DFT results

hybrid DFT (HSE06) run on LiInP in P-3m1 finished: computed band gap Eg = 0.99 eV
r2SCAN+rVV10 run on Al2Te5 in I4/m, no. 87 finished: mean atomic volume = 31.8 Å3/atom